Computed values

formula  system  theory  remark  result
H-terminated Si(001)-(2×1) except at the reaction site  reaction SiH2Cl2(g) → SiH2Cl* + Cl* (dissociative adsorption; SiH2Cl goes to the Ge atom and Cl to the Si atom) at the two atoms of one dimer (bare Si and bare Ge), periodic surface cell, 2.36 nm²  transition-state theory on rev-vdW-DF2//r2SCAN+rVV10  r2SCAN+rVV10 missed its lab check on barriers  log₁₀ of the first-order rate constant for reaction from the adsorbed state, in s⁻¹, at 800 °C 10.9; log₁₀ of the first-order rate constant for reaction from the adsorbed state, in s⁻¹, at 1000 °C 11.1
H-saturated Ge(100)-(2×1) dimer surface, one H per dimer atom  reaction Ge-H* + HfCl4 → Ge-Cl* + HfHCl3 (ligand's swap with surface hydrogen), periodic surface cell, 1.28 nm²  transition-state theory on HSE06-D3(BJ)//r2SCAN+rVV10  not checked against measurements; the products lie above the transition state  log₁₀ of the first-order rate constant for reaction from the adsorbed state, in s⁻¹, at 300 °C 1.6; log₁₀ of the first-order rate constant for reaction from the adsorbed state, in s⁻¹, at 400 °C 3.2
amorphous SiO2 with 4.1 OH groups per square nanometer  reaction O-H* + O-SiCl3* → (O)2SiCl2* + HCl (later ligand exchange; following O-H* + SiCl4 → O-SiCl3* + HCl; the grafted Si is bonded to one O of the surface), periodic surface cell, 1.45 nm²  transition-state theory on HSE06-D3(BJ)//r2SCAN+rVV10  r2SCAN+rVV10 missed its lab check on barriers; one patch of a glass that a learned potential made  log10 of the rate constant in s⁻¹ at 100 °C -3.7; log10 of the rate constant in s⁻¹ at 200 °C -0.6; log10 of the rate constant in s⁻¹ at 300 °C 1.4; log10 of the rate constant in s⁻¹ at 400 °C 2.9
hydrogen-passivated silicon (001) 2×1 surface with one buried As atom just under the reaction site  reaction H* + H* → H2(g) (recombinative desorption) at neighbouring atoms of two dimers in one row (Si-H and Si-H), periodic surface cell, 2.36 nm²  transition-state theory on r2SCAN+rVV10  this method missed its lab check on barriers  log10 of the rate constant in s⁻¹ at 400 °C 1.8; log10 of the rate constant in s⁻¹ at 600 °C 4.4; log10 of the rate constant in s⁻¹ at 800 °C 6.1; log10 of the rate constant in s⁻¹ at 1000 °C 7.3
Ir(111) at a terrace loading of 8.8 F/nm²  etch step *IrF4 + *F → IrF5(g) (the Ir is an adatom, and takes F from the terrace), 1.02 nm^2 surface supercell  transition-state theory on r2SCAN+rVV10  not checked against measurements; its electronic state is in doubt; the products lie above the transition state  log10 of the rate constant of crossing the barrier in s⁻¹ from the start of the path, 25 °C 1.8; log10 of the rate constant of crossing the barrier in s⁻¹ from the start of the path, 250 °C 6.5; log10 of the rate constant of crossing the barrier in s⁻¹ from the start of the path, 600 °C 9.0
H-terminated Si(111)  reaction SnCl4(g) + H* → SnCl3* + HCl(g) (exchange with a surface group; the two bonds swap partners) at a surface Si atom, slab area 1.15 nm² per cell  transition-state theory on r2SCAN+rVV10  not checked against measurements; other bonds change too  log10 of the first-order rate constant in s⁻¹ for barrier crossing from the adsorbed state at 800 °C 4.8
clean Si(001)-(2×1) under −3.0% biaxial strain  reaction S (adatom) + Si (top layer) → S (top layer) + Si (adatom) (an adatom's exchange into the top layer), periodic surface cell, 2.22 nm²  transition-state theory on HSE06-D3(BJ)//r2SCAN+rVV10  not checked against measurements  log10 of the rate constant in s⁻¹ at 400 °C 1.6; log10 of the rate constant in s⁻¹ at 600 °C 4.2; log10 of the rate constant in s⁻¹ at 800 °C 5.9; log10 of the rate constant in s⁻¹ at 1000 °C 7.0
hydroxylated (010) surface of β-Ga2O3 with terminal and bridging OH densities of 5.8 and 5.8 nm⁻², respectively  reaction O-H* + (O)2GaEt* → (O)3Ga* + C2H6 (later ligand exchange; following O-H* + GaEt3 → O-GaEt2* + C2H6 and then O-H* + O-GaEt2* → (O)2GaEt* + C2H6; the grafted Ga is bonded to two O and two OH of the surface), periodic surface cell, 1.37 nm²  transition-state theory on rev-vdW-DF2//r2SCAN+rVV10  r2SCAN+rVV10 missed its lab check on barriers  log10 of the rate constant in s⁻¹ at 100 °C -6.1; log10 of the rate constant in s⁻¹ at 200 °C -2.1; log10 of the rate constant in s⁻¹ at 300 °C 0.5; log10 of the rate constant in s⁻¹ at 400 °C 2.4